DFT results

compound	symmetry	theory	result
monoclinic Cs$_{2}$SSe$_{2}$Si	C2/m	r²SCAN+rVV10	elastic constant (C46) -0.2 GPa
tetragonal LaAgZnAl$_{2}$ intermetallic	I$\bar{4}$m2	DFT-r2SCAN	elastic constant (C11) 140 GPa; elastic constant (C12) 33.9 GPa; elastic constant (C13) 59.7 GPa; elastic constant (C33) 121 GPa; elastic constant (C44) 45.8 GPa; elastic constant (C66) 38.5 GPa
orthorhombic Tb$_{3}$NiGe$_{2}$ (terbium nickel germanide)	Pnma	DFT-r2SCAN	elastic constant (C44) 61.7 GPa; elastic constant (C55) 51.4 GPa; elastic constant (C66) 58.3 GPa
AgCuCrF6	C2/c	r²SCAN+U	elastic constant (C44) 16.2 GPa; elastic constant (C55) 15.6 GPa; elastic constant (C66) 19.0 GPa; elastic constant (C15) 5.1 GPa; elastic constant (C25) -7.7 GPa; elastic constant (C35) -0.5 GPa
orthorhombic LaSi$_{5}$ (lanthanum silicide)	Immm	DFT-r2SCAN	elastic constant (C44) 53.3 GPa; elastic constant (C55) 41.4 GPa; elastic constant (C66) 47.8 GPa
MgCoGa2	P21/c	DFT-r2SCAN	elastic constant (C11) 159 GPa; elastic constant (C12) 68.1 GPa; elastic constant (C13) 51.2 GPa; elastic constant (C22) 163 GPa; elastic constant (C23) 68.9 GPa; elastic constant (C33) 191 GPa
tetragonal ScTi$_{4}$Co$_{5}$ intermetallic	P4/mmm	DFT-r2SCAN	elastic constant (C11) 262 GPa; elastic constant (C12) 89.5 GPa; elastic constant (C13) 88.0 GPa; elastic constant (C33) 261 GPa; elastic constant (C44) 84.9 GPa; elastic constant (C66) 86.6 GPa
orthorhombic Ag$_{2}$GeS$_{3}$	Imm2	DFT-r2SCAN	elastic constant (C44) 20.2 GPa; elastic constant (C55) 21.8 GPa; elastic constant (C66) 2.9 GPa
triclinic K$_{7}$Pt$_{4}$(CN)$_{16}$·6H$_{2}$O	P$\bar{1}$	r²SCAN+rVV10	elastic constant (C45) 3.4 GPa; elastic constant (C46) 0.5 GPa; elastic constant (C56) -0.1 GPa
triclinic Sr$_{2}$MnMoO$_{6}$ (strontium manganese molybdenum oxide)	P1	r²SCAN+U	elastic constant (C44) 57.5 GPa; elastic constant (C55) 74.6 GPa; elastic constant (C66) 71.8 GPa; elastic constant (C14) -14.2 GPa; elastic constant (C15) -8.5 GPa; elastic constant (C16) -7.1 GPa
orthorhombic LaHf$_{2}$F$_{11}$ (lanthanum hafnium fluoride)	Ibam	DFT-r2SCAN	elastic constant (C11) 192 GPa; elastic constant (C12) 68.1 GPa; elastic constant (C13) 51.1 GPa; elastic constant (C22) 159 GPa; elastic constant (C23) 68.1 GPa; elastic constant (C33) 96.7 GPa
La2Bi7O14	P1	r²SCAN+rVV10	elastic constant (C24) 1.7 GPa; elastic constant (C25) 1.6 GPa; elastic constant (C26) 0.8 GPa; elastic constant (C34) 0.9 GPa; elastic constant (C35) -1.7 GPa; elastic constant (C36) 0.0 GPa
triclinic H$_{7}$NaO$_{16}$S$_{4}$	P1	r²SCAN+rVV10	elastic constant (C11) 35.3 GPa; elastic constant (C12) 22.9 GPa; elastic constant (C13) 12.7 GPa; elastic constant (C22) 38.8 GPa; elastic constant (C23) 14.1 GPa; elastic constant (C33) 27.0 GPa
orthorhombic Sc$_{5}$HfAl$_{2}$ intermetallic	Pbam	DFT-r2SCAN	elastic constant (C44) 62.8 GPa; elastic constant (C55) 64.6 GPa; elastic constant (C66) 36.2 GPa
double perovskite DyO$_{6}$RuSr$_{2}$	-	DFT-r2SCAN	elastic constant (C11) 235 GPa; elastic constant (C12) 132 GPa; elastic constant (C13) 94.0 GPa; elastic constant (C22) 237 GPa; elastic constant (C23) 80.4 GPa; elastic constant (C33) 285 GPa
monoclinic C$_{3}$S$_{6}$Ta$_{6}$Ti	C2/m	DFT-r2SCAN	elastic constant (C44) 81.1 GPa; elastic constant (C55) 81.2 GPa; elastic constant (C66) 108 GPa; elastic constant (C15) 7.6 GPa; elastic constant (C25) -6.4 GPa; elastic constant (C35) 0.9 GPa
Cu9Ti2O6(B2O5)2(BO3)2	P-1	DFT-r2SCAN	elastic constant (C24) -7.3 GPa; elastic constant (C25) 34.8 GPa; elastic constant (C26) 9.7 GPa; elastic constant (C34) 3.4 GPa; elastic constant (C35) 89.3 GPa; elastic constant (C36) 5.3 GPa
hexagonal Hf$_{2}$Fe$_{3}$Al intermetallic	P6$_{3}$/mmc	DFT-r2SCAN	elastic constant (C11) 303 GPa; elastic constant (C12) 77.7 GPa; elastic constant (C13) 64.3 GPa; elastic constant (C33) 280 GPa; elastic constant (C44) 65.3 GPa
monoclinic La$_{4}$GaAl intermetallic	C2/m	DFT-r2SCAN	elastic constant (C46) 0.7 GPa
tetragonal ZrTi$_{2}$In$_{5}$ intermetallic	I4/mmm	DFT-r2SCAN	elastic constant (C11) 155 GPa; elastic constant (C12) 70.6 GPa; elastic constant (C13) 56.9 GPa; elastic constant (C33) 148 GPa; elastic constant (C44) 63.4 GPa; elastic constant (C66) 67.9 GPa
monoclinic AsBa$_{2}$Sb	Cm	r²SCAN+rVV10	elastic constant (C11) 74.0 GPa; elastic constant (C12) 9.5 GPa; elastic constant (C13) 23.9 GPa; elastic constant (C22) 64.1 GPa; elastic constant (C23) 24.9 GPa; elastic constant (C33) 53.2 GPa
CaHg3	P63/mmc	DFT-r2SCAN	elastic constant (C11) 51.4 GPa; elastic constant (C12) 42.4 GPa; elastic constant (C13) 33.6 GPa; elastic constant (C33) 75.1 GPa; elastic constant (C44) 13.4 GPa
tetragonal UNi$_{4}$P$_{2}$ (uranium nickel phosphide)	P4$_{2}$/mnm	DFT-r2SCAN	elastic constant (C11) 242 GPa; elastic constant (C12) 159 GPa; elastic constant (C13) 146 GPa; elastic constant (C33) 307 GPa; elastic constant (C44) 87.0 GPa; elastic constant (C66) 93.1 GPa
SnGe4Se5	C2/m	DFT-r2SCAN	elastic constant (C46) -17.6 GPa